compound & system & theory & remark & shift of the vacuum level by the adsorbate (relative to the adsorbate-free surface) [eV] \\
\hline
adsorbate-free Ge(100) with buckled Ge-Ge dimers in a p(2×2) arrangement & adsorbed product of the step AlCl3 → AlCl2* + Cl*, surface coverage 0.78 nm⁻² & r2SCAN on r2SCAN+rVV10 geometries & the product may have lower forms & 0.88 \\
OH-terminated anatase TiO$_{2}$(001) (4.7 terminal OH nm⁻²) & intact adsorbed SiF4, surface coverage 0.78 nm⁻² & r2SCAN on r2SCAN+rVV10 geometries & the real surface's full reconstruction is left out & 0.17 \\
amorphous SiO2 with 4.1 F per nm² & intact adsorbed 1,3-dimethylimidazol-2-ylidene, coverage 0.69 per nm² & r2SCAN on r2SCAN+rVV10 geometries & one small patch, and a learned potential made the glass; the surface is metastable, as it has a lower form & -0.90 \\
am-HfO$_{2}$ with a surface F concentration of 6.7 at./nm² & intact adsorbed EtOH, surface coverage 0.84 nm⁻² & r2SCAN on r2SCAN+rVV10 geometries & one small patch, and a learned potential made the glass; the surface is metastable, as it has a lower form; a bond of the surface opens & -0.60 \\
H-terminated Si$_{0.5}$Ge$_{0.5}$(100)-(2×1) (one H per dimer atom) & reacted InCl3 (inserted into a surface Ge-Si bond), surface coverage 0.82 nm⁻² & r2SCAN on r2SCAN+rVV10 geometries & one random arrangement of the alloy; other products may be lower & 1.10 \\
bare β-Ga2O3(010) & reacted AlMe2(OiPr) (split into C4H10AlO (on Ga and O) and CH3 (on Ga)), coverage 0.73 per nm² & r2SCAN on r2SCAN+rVV10 geometries & the surface is metastable, as it has a lower form; other products may be lower & -0.39 \\
bare GaAs(110) & reacted Si2Cl6 (split into Cl5Si2 (on As) and Cl (on Ga)), coverage 0.74 per nm² & r2SCAN on r2SCAN+rVV10 geometries & other products may be lower & 0.06 \\
diamond(100)-2×1, clean, symmetric-dimer model & reacted EtSH (split into C2H5S (on C) and H (on C)), surface coverage 0.99 nm⁻² & r2SCAN on r2SCAN+rVV10 geometries & other products may be lower & -0.60 \\
bare zinc-blende ZnS(110) & intact adsorbed EtSH, surface coverage 0.82 nm⁻² & r2SCAN on r2SCAN+rVV10 geometries & - & -0.61 \\
bare α-Al2O3(1-102) & reacted acetylacetone (enol) (split into C5H7O2 (on Al) and H (on O)), coverage 0.82 per nm² & r2SCAN on r2SCAN+rVV10 geometries & other products may be lower & -0.69 \\
pristine bixbyite-type In$_{2}$O$_{3}$(111) & intact adsorbed MoO2Cl2, surface coverage 0.56 nm⁻² & r2SCAN on r2SCAN+rVV10 geometries & at best metastable, as a reacted form is lower & 0.43 \\
adsorbate-free wurtzite-type ZnO(10$\bar{1}$0) & adsorbed product of the step SiCl3* → SiCl2* + Cl* (earlier: Si2Cl6 dissociates at its bond to SiCl3; SiCl3 = trichlorosilyl), surface coverage 0.75 nm⁻² & r2SCAN on r2SCAN+rVV10 geometries & the product may have lower forms & 0.53 \\
OH/H-terminated Si(100)-(2×1) (one of each per dimer, all OH on the same side of the dimer row) & intact adsorbed MeSO3H, surface coverage 0.85 nm⁻² & r2SCAN on r2SCAN+rVV10 geometries & the surface is metastable, as it has a lower form; at best metastable, as a reacted form is lower & -0.27 \\
hydroxylated monoclinic ZrO2(-111), with 4.5 bridging OH per nm² & intact adsorbed SiH2(NHtBu)2, coverage 0.75 per nm² & r2SCAN on r2SCAN+rVV10 geometries & a bond of the surface opens & -0.31 \\
AlN(0001) surface with three F atoms per four surface Al atoms & intact adsorbed MoO2Cl2, surface coverage 1.00 nm⁻² & r2SCAN on r2SCAN+rVV10 geometries & the slab has an unscreened polarization field; a bond of the surface opens & -0.01 \\
amorphous InGaZnO$_{4}$ with a surface OH density of 6.9 nm⁻² & adsorbed product of the step O-SnMe3* + H2O → O-SnMe2(OH)* + CH4 (earlier: SnMe4 binds at O-H and loses Me as CH4), surface coverage 0.86 nm⁻² & r2SCAN on r2SCAN+rVV10 geometries & one small patch, and a learned potential made the glass; the surface is metastable, as it has a lower form; the product may have lower forms & -0.29 \\